r2SCAN+rVV10 run on C8H10 [P21/c] finished: energy above hull = 100 meV/atom, cohesive energy = 4.80 eV/atom, density = 1.17 g/cm³